Calculated properties

Ti3AlC (R-3m, rhombohedral) was studied in vdW-DF3-opt1, where its average DOS within approximately ±0.4 eV of the Fermi level equals 0.698 states/eV per atom.
Within DFT-PBEsol, a neutral Ti-on-Rh antisite (site 1 of 2) in Ti2FeRh2CuAl2 (P-4m2) (32-atom cell) is found to have an average DOS within approximately ±0.4 eV of the Fermi level of 0.593 states/eV per atom, a spin polarization near E_F of -1.28 %, a net spin magnetisation per cell of 2.463 μ_B and a highest spin moment of any atom of 0.993 μ_B.
Ti6PtSn2 (P-62m, hexagonal) was studied in hybrid DFT (HSE06), where its average DOS within approximately ±0.4 eV of the Fermi level equals 0.686 states/eV per atom.
Within DFT (LDA), Sr3IrN3 (P63/m, hexagonal) is found to have an average DOS within approximately ±0.4 eV of the Fermi level of 0.627 states/eV per atom.
A neutral N vacancy in Hf3N (P6322) (24-atom cell) was studied in LDA+SOC, where its average DOS within approximately ±0.4 eV of the Fermi level equals 0.684 states/eV per atom.
Sc4TaN5 (Immm, orthorhombic) was studied in DFT-PBEsol, where its average DOS within approximately ±0.4 eV of the Fermi level equals 0.193 states/eV per atom.
Within DFT-PBEsol, the neutral V_Pt defect (next to 2 Co, 6 Ni and 4 Pt) in CoPt6Ni5 (P4/mmm, tetragonal) (48-atom supercell) is found to have an average DOS within approximately ±0.4 eV of the Fermi level of 1.432 states/eV per atom, a spin polarization near E_F of -41.23 %, a net spin magnetisation per cell of 30.29 μ_B and a highest spin moment of any atom of 2.017 μ_B.
The neutral Co_Si defect (site 2 of 3) in Zr2Co3Si5 (C2/c, monoclinic) (40-atom supercell) was studied in DFT-PBEsol, where its average DOS within approximately ±0.4 eV of the Fermi level equals 0.478 states/eV per atom, its spin polarization near E_F equals 0.19 %, its net spin magnetisation per cell equals 0.925 μ_B and its highest spin moment of any atom equals 0.304 μ_B.
Within hybrid DFT (HSE06), InSb-IV (Cmcm, orthorhombic) is found to have an average DOS within approximately ±0.4 eV of the Fermi level of 0.292 states/eV per atom.
Within DFT (r2SCAN), the Hf_Nb defect in NbFe4Rh (F-43m, cubic) (sublattice concentration 1/4) is found to have an average DOS within approximately ±0.4 eV of the Fermi level of 0.815 states/eV per atom, a spin polarization near E_F of -49.66 %, a net spin magnetisation per cell of 40.15 μ_B and a highest spin moment of any atom of 2.669 μ_B.
The Cd_Mg defect (next to 9 Mg and 3 Zr) in Mg3Zr2 (R-3m, rhombohedral) (doped with 16.7% cadmium) was studied in r2SCAN+SOC, where its average DOS within approximately ±0.4 eV of the Fermi level equals 0.668 states/eV per atom.
The neutral Zr_Cu defect in ZrNiCuAl (P-3m1, trigonal) (32-atom supercell) was studied in hybrid DFT (HSE06), where its average DOS within approximately ±0.4 eV of the Fermi level equals 0.417 states/eV per atom.
beta-Ti3Au was studied in hybrid DFT (HSE06), where its average DOS within approximately ±0.4 eV of the Fermi level equals 0.648 states/eV per atom.
Within hybrid DFT (HSE06), the neutral H_i defect in Au3InSnBi (R3, rhombohedral) (24-atom supercell) is found to have an average DOS within approximately ±0.4 eV of the Fermi level of 0.346 states/eV per atom.
Within GAM, the Al_Ga defect in SrZn3Ga (I4mm, tetragonal) (sublattice concentration 1/5) is found to have an average DOS within approximately ±0.4 eV of the Fermi level of 0.482 states/eV per atom.
The neutral V_Ru defect (next to 12 Ru) in Ru2Rh (P-3m1, trigonal) (54-atom supercell) was studied in DFT-PBEsol, where its average DOS within approximately ±0.4 eV of the Fermi level equals 1.025 states/eV per atom.